Calculated properties

Compound	Space group	System	Method	Remark	Result	experiment
Bi2MgO6 (magnesium bismuthate)	P-31m	(0001) slab	r²SCAN	may be polar	γ_surf 1.12 J/m^2	-
Cu2MoTe4	I-42m	-	r2SCAN+rVV10	-	total magnetic moment per atom 0.00 μB/atom	-
BaCa3Mg8N8	P-3m1	-	r²SCAN	-	r2SCAN electronic dielectric constant 5.44	-
Y6Mg23	Fm-3m	-	r²SCAN	-	bulk modulus K 44 GPa	-
Y5Ag2	C2/c	(310) surface	r²SCAN	-	γ_surf 1.12 J/m^2	-
KIr4Si3(001)	P4/mmm	slab: large	r²SCAN	-	r²SCAN adsorption energy of CO -0.43 eV	-
FeGa3O6	P-1	-	r2SCAN+U	-	total magnetic moment per atom 0.00 μB/atom	-
CrTe7O16	P1	-	HSE	-	calculated smallest direct gap 2.93 eV; calculated SOC-corrected band gap 2.76 eV	-
Pt5Si4	P21/m	-	r²SCAN	-	total magnetic moment per atom 0.00 μB/atom	-
RbBi2	P63/mmc	-	r2SCAN+rVV10	-	calculated band gap 0.00 eV	RbBi2 (Fd-3m): band gap 0 eV (a metal, no gap)
ZnBeTe2	I-42d	-	r²SCAN	-	crystallographic density Dx 5.38 g/cm3; formation energy with respect to competing phases 7 meV/atom; cohesive energy Ec 2.96 eV atom⁻¹	-
Zr2O	P-31m	-	r²SCAN	-	crystallographic density Dx 6.91 g/cm3; formation energy with respect to competing phases -3 meV/atom; cohesive energy Ec 6.73 eV atom⁻¹; N(EF) 0.33 per eV per atom	-
NbPdTe4	P4/mcc	-	r2SCAN+rVV10	-	crystallographic density Dx 7.77 g/cm3; formation energy with respect to competing phases 88 meV/atom; cohesive energy Ec 3.90 eV atom⁻¹; N(EF) 0.38 per eV per atom	-
NaBa8Al12SbO24	Pm-3m	-	r²SCAN	-	crystallographic density Dx 3.59 g/cm3; formation energy with respect to competing phases -8 meV/atom; cohesive energy Ec 5.97 eV atom⁻¹	-
DyHoErYO6	Ibca	-	HSE	4f levels left out	calculated smallest direct gap 5.53 eV; calculated SOC-corrected band gap 5.49 eV	-
NaYSiO4 (sodium yttrium orthosilicate)	Pnma	(110) slab	r²SCAN	-	γ_surf 1.14 J/m^2	-
AlSF	P4_2/mmc	-	DD-r2SCANH	-	calculated band gap 5.17 eV	-
ErScAl	I4/mmm	-	r²SCAN	4f moments left out	total magnetic moment per atom 0.00 μB/atom	-
LaNi8P24	Pm-3	-	r²SCAN	-	E_form -0.38 eV atom⁻¹	-
KY2SbTe2	P-3m1	-	HSE	-	calculated band gap 0.75 eV	-
Bi2CrSiO8	P21/m	-	r²SCAN	-	crystallographic density Dx 5.99 g/cm3; formation energy with respect to competing phases 10 meV/atom; cohesive energy Ec 4.89 eV atom⁻¹	-
Mg4CdZnTe2Se4	P2_1	-	r2SCAN+rVV10	-	total magnetic moment per atom 0.00 μB/atom	-
Yb6Nb34C39	I4/m	-	r²SCAN	-	E_form -0.60 eV atom⁻¹	-
Hf2PtAuAlN	P3m1	-	r²SCAN	-	crystallographic density Dx 13.60 g/cm3; formation energy with respect to competing phases 372 meV/atom; cohesive energy Ec 5.93 eV atom⁻¹; N(EF) 0.55 per eV per atom	-